At the LAK ΔSCF on r²SCAN geometries level, an O atom (neighbours Zn at 1.90 Å (which has 4 O), Zn at 2.01 Å (4 O), In at 2.09 Å (5 O), In at 2.12 Å (6 O); 3.67 Å from the defect) at an O vacancy holding one H (charge +1; as H on metal; the missing O was bonded to 2 Ga and 2 Zn; nearest metals Zn at 1.7 Å, Ga at 1.7 Å, Ga at 2.3 Å, Zn at 2.6 Å and Zn at 3.6 Å) in amorphous form of InGaZnO$_4$ (remark: not checked against measurements; a learned potential made the glass; without the cell's charged background, about 0.2 eV higher per unit of positive charge) shows a core-electron binding energy shift ΔCEBE of O 1s from the O mean in the defect-free film of -0.29 eV.